DFT results

formula	system	functional	remark	result
a 4-atom Rh cluster on bare α-MoO3(010)	lowest form found, unreacted with the surface	rev-vdW-DF2	the same calculation in r2SCAN+rVV10 missed its lab check; may include a change of the surface itself; an atom lies within the surface	energy to detach one atom as an isolated adatom 0.68 eV
5-atom Cu cluster on β-Si3N4(10-10) with 4.5 NH2 and 4.5 NH per nm²	most stable structure located, not reacted with the substrate	rev-vdW-DF2	the same calculation in r2SCAN+rVV10 missed its lab check; may include a change of the surface itself; an atom lies within the surface	energy to detach one atom as an isolated adatom 1.23 eV
a 4-atom Al cluster on bare GaAs(110)	lowest form found, unreacted with the surface	rev-vdW-DF2	the same calculation in r2SCAN+rVV10 missed its lab check; may include a change of the surface itself; an atom lies within the surface; the flat form isn't level	energy to detach one atom as an isolated adatom 1.02 eV
5-atom Ru cluster on bare W-terminated WC(0001)	most stable structure located, not reacted with the substrate	r2SCAN+rVV10	this method missed its lab check; a larger cell may hold a lower, longer shape	energy to detach one atom as an isolated adatom 0.77 eV
monolayer WSe2 with an adsorbed Ni_3 cluster	most stable structure located, not reacted with the substrate	r2SCAN+rVV10	this method missed its lab check; an atom lies within the surface; rests on an intact structure that is metastable against reacting with the surface; the flat form isn't level	energy to detach one atom as an isolated adatom 0.35 eV
Co_6 cluster on uncovered β-Mo2N(001)	most stable structure located, not reacted with the substrate	PBEsol	the same calculation in r2SCAN+rVV10 missed its lab check; rests on an intact structure that is metastable against reacting with the surface; the flat form isn't level	energy to detach one atom as an isolated adatom 0.48 eV; energy to split into adsorbed clusters of 4 and 2 atoms 0.40 eV; energy to split into adsorbed clusters of 3 and 3 atoms 0.18 eV
3-atom Cu cluster on hydroxylated α-Al2O3(0001), with 15.3 bridging OH per nm²	most stable structure located, not reacted with the substrate	PBEsol	the same calculation in r2SCAN+rVV10 missed its lab check; may include a change of the surface itself	energy to detach one atom as an isolated adatom 1.10 eV
Ni cluster (n = 3) deposited on α-cristobalite SiO2(101) with 4.9 Q³ (single) silanols per nm²	most stable structure located, not reacted with the substrate	rev-vdW-DF2	the same calculation in r2SCAN+rVV10 missed its lab check; may include a change of the surface itself; rests on an intact structure that is metastable against reacting with the surface; the flat form isn't level	energy to detach one atom as an isolated adatom 1.61 eV